Simulation summary

GGA-PBEsol gives a neutral Cr vacancy in MoCrC2 (P63/mmc) (32-atom cell, from the pure elements) a defect formation enthalpy ΔHf of 6.0 eV.
PET-OMat-S (machine-learned potential) gives a neutral S interstitial in 1T-NbS2 (P-3m1) (under +1% of biaxial strain in the (0001) plane, 27-atom cell, Nb-rich) (remark: doubtful: it includes the strain energy of another functional's geometry) a defect formation enthalpy ΔHf of 4.4 eV.
revTPSS predicts that a neutral S vacancy (site 2 of 2) in Mg2SnS3 (Immm) (30-atom cell, from the pure elements) (remark: doubtful: it includes the strain energy of another functional's geometry) has a defect formation enthalpy ΔHf of 3.1 eV.
PET-OMAD-S (machine-learned potential) gives a neutral Y vacancy in AuCu3-type YIn3 (Pm-3m) (32-atom cell, In-rich) a defect formation enthalpy ΔHf of 0.4 eV.